HfAgGa2 (No. 123), constrained to the NbAgGa2 lattice / vdW-DF3-opt1 / computed E_gap 0.00 eV
Na2Pd3 (No. 71) / BEEF-vdW / computed E_gap 0.00 eV
ZnSc2SeTe3 (No. 1) / vdW-DF2 / computed E_gap 1.11 eV
Cd4Hg3S6Se (No. 160), at 1 GPa / r2SCAN+rVV10 / computed E_gap 0.16 eV